nitrogen substituting for oxygen in amorphous InGaZnO4 generated with a cooling rate of 270 K/ps, at an O site originally bonded to Zn at 1.89 Å, Zn at 1.95 Å, Zn at 2.10 Å, In at 2.17 Å by HISS (remark: a learned potential made the glass; not checked against measurements, and a related check on crystals missed; one site in one model) => E_CBM - E(−1/+1) 1.37 eV, E(−1/+1) - E_VBM 1.96 eV